{"compound": "W2Mn3Si", "space_group": "P63/mmc", "system": "spins antiparallel between neighbouring (0001) planes", "method": "r2SCAN meta-GGA", "density of electronic states g(E) within roughly 0.4 eV on either side of the Fermi level [states/eV per atom]": 0.663, "max. atomic spin moment m_s [Bohr magnetons]": 1.894}
{"compound": "Sr4MgTi3O10", "space_group": "I-4m2", "method": "DFT (PBE)", "density of electronic states g(E) within roughly 0.4 eV on either side of the Fermi level [states/eV per atom]": 0.293}
{"compound": "TiMoN2", "space_group": "P-3m1", "method": "DFT (PBEsol)", "density of electronic states g(E) within roughly 0.4 eV on either side of the Fermi level [states/eV per atom]": 0.515, "spin polarization ratio near the Fermi energy [%]": -1.18, "max. atomic spin moment m_s [Bohr magnetons]": 0.358}
{"compound": "TiMo2SnTe8", "space_group": "C2/m", "method": "optB86b-vdW", "density of electronic states g(E) within roughly 0.4 eV on either side of the Fermi level [states/eV per atom]": 0.572}